Compound  Space group  System  Functional  Remark  Result
IGZO  No. 10  N-on-O substitution (NO), Ga and Zn ordered in rows, charge -1, on the O site with 2 Ga at 1.90 Å and 2 Zn at 1.99 to 2.34 Å, atom: Ga with 1 N at 1.87 Å and 4 O at 1.90 to 2.34 Å, 1.9 Å from the defect  r²SCAN ΔSCF  such values missed their lab check, which had only other elements  Ga 2p core-electron binding energy shift (ΔCEBE) relative to the pristine lattice -0.82 eV; initial-state contribution to the Ga 2p core-level shift relative to the perfect crystal -0.66 eV; core-hole screening component of the gallium 2p XPS chemical shift vs. the defect-free crystal -0.16 eV
amorphous Ga2O3  -  Ga atom (with a share of the trapped electrons; neighbours O at 1.92, 1.98, 2.00 and 2.05 Å; nearest metal Ga at 2.63 Å; 1.58 Å from the defect) at an O vacancy (charge 0; the missing O was bonded to 3 Ga; nearest metals Ga at 1.5 Å, Ga at 1.6 Å, Ga at 2.5 Å, Ga at 3.3 Å and Ga at 3.3 Å)  r²SCAN ΔSCF  not checked against measurements; a learned potential made the glass  Ga 2p core-level binding energy shift relative to the Ga average in the defect-free film -0.42 eV
hexagonal gallium nitride  -  N–N complex (N_i–N_i), charge 0, atom: Ga with 5 N at 1.98 to 2.04 Å, 2.0 Å from the defect  HSE06 ΔSCF on r²SCAN geometries  such values missed their lab check, which had only other elements  Ga 2p core-electron binding energy shift (ΔCEBE) relative to the pristine lattice -0.25 eV
amorphous indium gallium zinc oxide with an atomic ratio of In:Ga:Zn = 1:3:2  -  Ga atom (neighbours O at 1.81, 1.82 and 1.87 Å; H at 1.65 Å; nearest metal Ga at 2.81 Å; 1.65 Å from the defect) at an O vacancy holding one H (charge +1; as H on metal; the missing O was bonded to 3 Ga; nearest metals Ga at 1.7 Å, Ga at 2.0 Å, Ga at 2.2 Å, Ga at 3.5 Å and Ga at 3.5 Å)  LAK ΔSCF on r²SCAN geometries  not checked against measurements; a learned potential made the glass; without the cell's charged background, about 0.2 eV higher per unit of positive charge  Ga 2p core-level binding energy shift relative to the Ga average in the defect-free film 0.19 eV